Calculated properties

triclinic ordered In₀.₅Al₀.₂₅Ga₀.₂₅S (P1) was studied in r²SCAN, where its volume equals 24 Å³ per atom.
Within GFN1-xTB (tight binding), rhombohedral Al₂BGa₂P₅ (R3m) (+0.5% biaxial strain in the (10-10) plane) is found to have a volume of 20 Å³ per atom.